[r2SCAN molecular dynamics] surface obtained by adding 10.2 Cl atoms per nm² to pristine Si(100) with tilted dimers in p(2×2) order, one impact of a neutral 15 eV Ar atom, at normal incidence onto a 0 K slab, aimed 0.1 Å from the highest Si, flight line 1.85 Å from Cl (1.0 Å above the top) and 0.10 Å from Si (at the top), depth below the top host atom, heights above it negative (remark: one trajectory, not a mean): projectile kinetic energy Ek at time 1.3 fs = 15.02 eV, projectile kinetic energy Ek at time 8.9 fs = 14.91 eV, projectile kinetic energy Ek at time 16.7 fs = 14.04 eV, projectile kinetic energy Ek at time 24.9 fs = 10.43 eV, projectile kinetic energy Ek at time 35.9 fs = 2.50 eV, projectile kinetic energy Ek at time 38.4 fs = 1.22 eV